{"compound": "Mg₁₄AgIn", "space_group": "P4/mmm, tetragonal", "system": "neutral N interstitial, 32-atom cell", "method": "DFT (r2SCAN)", "maximum host-atom displacement Δr_max [Å]": 0.128}
{"compound": "(100) RbO₂F₂ surface", "space_group": "C2/m, monoclinic", "system": "10.0 Å film", "method": "hybrid DFT (HSE06)", "remark": "doubtful: it includes the strain energy of another functional's geometry", "surface energy γ [J/m2]": 0.1}